With HSE06-D3(BJ)//r2SCAN+rVV10, we obtain for the etch step (*O)2Si(OH)2 + H2O(g) + NH3(g) → (*O)Si(OH)3 + *OH + NH3(g) (H2O breaking the Si-O back bond, with NH3 as the proton's relay) on hydroxylated α-quartz SiO2(0001) (9.7 geminal silanols/nm²) (1.44 nm² cell) (remark: not checked against measurements) a co-adsorption energy of both molecules before reaction (negative if bound) of -1.11 eV, a reaction energy (from the separated reactants to the separated products) of 0.59 eV, a reaction energy (from the separated reactants to the separated products, at the best site found) of 0.20 eV and a reaction energy (from the separated reactants to the adsorbed products, before desorption) of 0.22 eV.